Calculations on YZnPO (P4/nmm, no. 129) with PET-OMAD-S (machine-learned potential) yield a mean lattice thermal conductivity at 300 K of 6.498 W/(m K), a lattice thermal conductivity across the c axis at 300 K of 8.330 W/(m K), a lattice thermal conductivity along the c axis at 300 K of 2.834 W/(m K) and a mean lattice thermal conductivity at 300 K with a single isotope of each element of 6.573 W/(m K). With rev-vdW-DF2, we obtain for rock-salt ZnO (Fm-3m) a mean lattice thermal conductivity at 300 K of 8.255 W/(m K) and a mean lattice thermal conductivity at 300 K with a single isotope of each element of 8.355 W/(m K). In experiments on ZnO (hexagonal, P63mc), the thermal conductivity is 54 W/(m K) (300 K, mean over crystal axes). Calculations on LiScS2 (P-3m1, no. 164) with r²SCAN yield a mean lattice thermal conductivity at 300 K of 4.609 W/(m K), a lattice thermal conductivity across the c axis at 300 K of 5.842 W/(m K), a lattice thermal conductivity along the c axis at 300 K of 2.142 W/(m K) and a mean lattice thermal conductivity at 300 K with a single isotope of each element of 4.654 W/(m K). With PET-OMAD-S (machine-learned potential), we obtain for ordered Mg0.8Zn0.2O (Immm, no. 71) (pressure: 2 GPa) a mean lattice thermal conductivity at 300 K of 17.36 W/(m K) and a mean lattice thermal conductivity at 300 K with a single isotope of each element of 18.13 W/(m K).